DFT results

Calculations on GaRbS$_{2}$ in C2/c with r²SCAN+rVV10 yield a mean Rb Bader volume of 27.0 Å³, a mean Ga Bader volume of 12.4 Å³ and a mean S Bader volume of 32.1 Å³.
Calculations on AgBa$_{2}$O$_{2}$Cl in R$\bar{3}$m with r²SCAN+rVV10 yield a mean Ag Bader volume of 31.8 Å³, a mean Ba Bader volume of 26.9 Å³, a mean O Bader volume of 17.2 Å³ and a mean Cl Bader volume of 33.4 Å³.
Calculations on In$_{4}$PdRh$_{2}$ in I4/mmm with r2SCAN yield a mean Rh Bader volume of 19.5 Å³, a mean Pd Bader volume of 19.2 Å³ and a mean In Bader volume of 18.3 Å³.
Calculations on K3Sr2PuO6 in C2/m with r²SCAN+U yield a mean K Bader volume of 19.7 Å³, a mean Sr Bader volume of 17.2 Å³, a mean Pu Bader volume of 15.1 Å³ and a mean O Bader volume of 16.8 Å³.
With r²SCAN+rVV10, we obtain for Sn$_{2}$Se$_{2}$S in Immm a mean Sn Bader volume of 18.9 Å³, a mean Se Bader volume of 31.0 Å³ and a mean S Bader volume of 27.8 Å³.
With r2SCAN, we obtain for Mg2RhGeSi in C2/m a mean Mg Bader volume of 6.3 Å³, a mean Rh Bader volume of 24.7 Å³, a mean Ge Bader volume of 31.4 Å³ and a mean Si Bader volume of 16.5 Å³.
With r2SCAN, we obtain for RuNb$_{2}$Ta in F$\bar{4}$3m a mean Ta Bader volume of 15.8 Å³, a mean Nb Bader volume of 15.4 Å³ and a mean Ru Bader volume of 19.9 Å³.
With r2SCAN, we obtain for Rh$_{2}$Ba$_{3}$H$_{12}$ in P$\bar{3}$m1 a mean Ba Bader volume of 26.9 Å³, a mean Rh Bader volume of 17.8 Å³ and a mean H Bader volume of 9.5 Å³.
With r2SCAN, we obtain for InNi$_{6}$Mn in P4/mmm a mean Mn Bader volume of 10.2 Å³, a mean Ni Bader volume of 11.9 Å³ and a mean In Bader volume of 14.0 Å³.
With r²SCAN+rVV10, we obtain for C$_{14}$H$_{16}$Ag$_{2}$F$_{6}$N$_{6}$O$_{8}$S$_{2}$ in C2/m a mean Ag Bader volume of 21.2 Å³, a mean C Bader volume of 8.6 Å³, a mean O Bader volume of 17.6 Å³, a mean N Bader volume of 13.6 Å³, a mean H Bader volume of 4.8 Å³ and a mean S Bader volume of 4.8 Å³.
Calculations on Rh$_{5}$Mg$_{2}$B$_{4}$ in Fmmm with r2SCAN yield a mean Mg Bader volume of 6.4 Å³, a mean Rh Bader volume of 18.5 Å³ and a mean B Bader volume of 9.0 Å³.
With r²SCAN+rVV10, we obtain for BaAg₂GeTe₃S in P1 a mean Ag Bader volume of 22.6 Å³, a mean Ba Bader volume of 28.9 Å³, a mean Ge Bader volume of 17.4 Å³, a mean Te Bader volume of 39.5 Å³ and a mean S Bader volume of 28.3 Å³.
With r²SCAN+rVV10, we obtain for RhLa$_{4}$PSe$_{2}$ in P2/m a mean La Bader volume of 22.8 Å³, a mean Rh Bader volume of 31.9 Å³, a mean P Bader volume of 31.7 Å³ and a mean Se Bader volume of 33.7 Å³.
With r²SCAN+U, we obtain for Ba3AcMn2O8 in Amm2 a mean Ba Bader volume of 22.3 Å³, a mean Mn Bader volume of 7.3 Å³, a mean Ac Bader volume of 21.8 Å³ and a mean O Bader volume of 13.1 Å³.
With r2SCAN, we obtain for Ti$_{6}$C$_{3}$O$_{2}$N in C2/m a mean Ti Bader volume of 8.0 Å³, a mean C Bader volume of 12.2 Å³, a mean O Bader volume of 11.2 Å³ and a mean N Bader volume of 11.9 Å³.
With r²SCAN+rVV10, we obtain for HgZrI4 in C2/c a mean Hg Bader volume of 44.2 Å³, a mean Zr Bader volume of 14.5 Å³ and a mean I Bader volume of 46.8 Å³.
Calculations on Pa$_{3}$CeK$_{3}$Se$_{8}$ in R$\bar{3}$m with r²SCAN+rVV10 yield a mean K Bader volume of 21.8 Å³, a mean Ce Bader volume of 21.2 Å³, a mean Pa Bader volume of 22.4 Å³ and a mean Se Bader volume of 38.9 Å³.
Calculations on Ba4AgI5 in Immm with r²SCAN+rVV10 yield a mean Ag Bader volume of 52.3 Å³, a mean Ba Bader volume of 31.0 Å³ and a mean I Bader volume of 55.4 Å³.
With r2SCAN, we obtain for Sn$_{2}$Au$_{2}$Ba in P4/nmm a mean Ba Bader volume of 27.1 Å³, a mean Au Bader volume of 27.9 Å³ and a mean Sn Bader volume of 24.4 Å³.
Calculations on Ti$_{2}$CuO$_{5}$ in C2/c with r²SCAN+U yield a mean Cu Bader volume of 9.1 Å³, a mean Ti Bader volume of 7.0 Å³ and a mean O Bader volume of 12.4 Å³.
Calculations on rubidium perchlorate in Pnma with r2SCAN yield a mean Rb Bader volume of 25.7 Å³, a mean Cl Bader volume of 5.4 Å³ and a mean O Bader volume of 17.0 Å³.
Calculations on NiFe$_{2}$B in I$\bar{4}$ with r2SCAN yield a mean Fe Bader volume of 9.8 Å³, a mean Ni Bader volume of 10.4 Å³ and a mean B Bader volume of 8.5 Å³.
With r2SCAN, we obtain for SnCa$_{2}$Ba in Cmcm a mean Ba Bader volume of 38.5 Å³, a mean Ca Bader volume of 22.1 Å³ and a mean Sn Bader volume of 65.4 Å³.
With r2SCAN, we obtain for YCsSiO$_{4}$ in P2$_{1}$/m a mean Cs Bader volume of 35.7 Å³, a mean Y Bader volume of 12.9 Å³, a mean Si Bader volume of 2.8 Å³ and a mean O Bader volume of 17.0 Å³.